Calculated properties

a-InGaZnO4 at a low density of 5.53 g/cm³, In atom (bonded to 6 O at 2.08 to 2.60 Å), defect-free, melt-quenched sample 3
functional: r2SCAN meta-GGA
remark: such values missed their lab check, which had only other elements; a learned potential made the glass
quadrupole coupling C_Q of ¹¹⁵In: 144 MHz
field-gradient asymmetry η: 0.81